{"formula": "indium zinc oxide (amorphous, 2 In per 1 Zn)", "case": "In atom (bonded to 6 O; to 4 O without the defect; 3.95 Å from the defect) at an O vacancy (charge 0; the missing O was bonded to 3 In; nearest metals In at 1.7 Å, In at 2.1 Å, In at 3.4 Å, In at 3.6 Å and In at 3.8 Å)", "xc": "r2SCAN meta-GGA", "remark": "not checked against measurements; a learned potential made the glass; it may ionize in a larger cell; with the core hole its sign may differ", "initial-state In 1s binding-energy shift (relative to its element's mean in the defect-free film) [eV]": -0.12, "initial-state In 1s binding-energy shift (relative to the same atom without the defect) [eV]": -0.28}
{"formula": "indium zinc oxide (amorphous, 5 In per 1 Zn)", "case": "In atom (bonded to 5 O; 2.44 Å from the defect) at interstitial H (charge +1; as a hydroxyl; nearest metals In at 2.4 Å, In at 2.6 Å, Zn at 2.8 Å, In at 2.8 Å and In at 2.8 Å)", "xc": "r2SCAN meta-GGA", "remark": "not checked against measurements; a learned potential made the glass; without the cell's charged background, about 0.2 eV higher per unit of positive charge; with the core hole its sign may differ", "initial-state In 1s binding-energy shift (relative to its element's mean in the defect-free film) [eV]": -0.08, "initial-state In 1s binding-energy shift (relative to the same atom without the defect) [eV]": 0.35}
{"formula": "amorphous 1:2:1 indium-gallium-zinc oxide", "case": "In atom (bonded to 6 O; 3.38 Å from the defect) at an O vacancy with two H 2.2 and 4.7 Å away (charge +2; as one H on metal and a hydroxyl; the missing O was bonded to 2 In, 1 Ga and 1 Zn; the metals nearest to the vacant site are Zn at 2.0 Å, Ga at 2.1 Å, In at 2.5 Å, In at 2.9 Å and Ga at 3.2 Å)", "xc": "r2SCAN meta-GGA", "remark": "not checked against measurements; a learned potential made the glass; without the cell's charged background, about 0.2 eV higher per unit of positive charge; with the core hole its sign may differ", "initial-state In 1s binding-energy shift (relative to its element's mean in the defect-free film) [eV]": -0.20, "initial-state In 1s binding-energy shift (relative to the same atom without the defect) [eV]": 0.12}
{"formula": "amorphous 3:1:1 indium-gallium-zinc oxide", "case": "In atom (bonded to 5 O; 3.06 Å from the defect) at interstitial H (charge -1; as H on metal; nearest metals Zn at 1.6 Å, Ga at 1.8 Å, In at 3.1 Å, In at 3.3 Å and In at 3.3 Å)", "xc": "r2SCAN meta-GGA", "remark": "not checked against measurements; a learned potential made the glass; usually not the lowest form at this charge; without the cell's charged background, about 0.2 eV higher per unit of positive charge; with the core hole its sign may differ", "initial-state In 1s binding-energy shift (relative to its element's mean in the defect-free film) [eV]": 0.14, "initial-state In 1s binding-energy shift (relative to the same atom without the defect) [eV]": -0.24}
{"formula": "amorphous 3:2:1 indium-gallium-zinc oxide", "case": "In atom (bonded to 5 O; 3.13 Å from the defect) at interstitial H (charge +1; as a hydroxyl; nearest metals In at 2.5 Å, In at 2.5 Å, In at 2.6 Å, In at 3.1 Å and Ga at 3.3 Å)", "xc": "r2SCAN meta-GGA", "remark": "not checked against measurements; a learned potential made the glass; without the cell's charged background, about 0.2 eV higher per unit of positive charge; with the core hole its sign may differ", "initial-state In 1s binding-energy shift (relative to its element's mean in the defect-free film) [eV]": -0.02, "initial-state In 1s binding-energy shift (relative to the same atom without the defect) [eV]": 0.11}
{"formula": "indium gallium oxide (amorphous, 2 In per 1 Ga)", "case": "In atom (bonded to 5 O; 3.78 Å from the defect) at an O vacancy (charge 0; the missing O was bonded to 2 In and 1 Ga; nearest metals In at 1.7 Å, In at 1.9 Å, Ga at 2.0 Å, In at 3.6 Å and In at 3.8 Å)", "xc": "r2SCAN meta-GGA", "remark": "not checked against measurements; a learned potential made the glass; with the core hole its sign may differ", "initial-state In 1s binding-energy shift (relative to its element's mean in the defect-free film) [eV]": 0.23, "initial-state In 1s binding-energy shift (relative to the same atom without the defect) [eV]": 0.37}
{"formula": "amorphous In-Ga oxide (In:Ga = 1:1)", "case": "In atom (bonded to 5 O; 3.99 Å from the defect) at an O vacancy holding two H (charge +2; as one H on metal and a hydroxyl; the missing O was bonded to 3 Ga; nearest metals Ga at 1.9 Å, Ga at 2.0 Å, Ga at 2.4 Å, In at 3.3 Å and Ga at 3.3 Å)", "xc": "r2SCAN meta-GGA", "remark": "not checked against measurements; a learned potential made the glass; without the cell's charged background, about 0.2 eV higher per unit of positive charge; with the core hole its sign may differ", "initial-state In 1s binding-energy shift (relative to its element's mean in the defect-free film) [eV]": -0.13, "initial-state In 1s binding-energy shift (relative to the same atom without the defect) [eV]": 0.03}
{"formula": "amorphous form of In₂O₃", "case": "In atom (bonded to 6 O; 3.41 Å from the defect) at an O vacancy holding one H (charge +1; as H on metal; the missing O was bonded to 4 In; nearest metals In at 2.0 Å, In at 2.4 Å, In at 2.5 Å, In at 2.6 Å and In at 3.4 Å)", "xc": "r2SCAN meta-GGA", "remark": "not checked against measurements; a learned potential made the glass; without the cell's charged background, about 0.2 eV higher per unit of positive charge; with the core hole its sign may differ", "initial-state In 1s binding-energy shift (relative to its element's mean in the defect-free film) [eV]": -0.46, "initial-state In 1s binding-energy shift (relative to the same atom without the defect) [eV]": -0.07}